Simulation summary

LiGaO2 (Pna21) by DFT-r2SCAN -> electron band mass 0.42 mₑ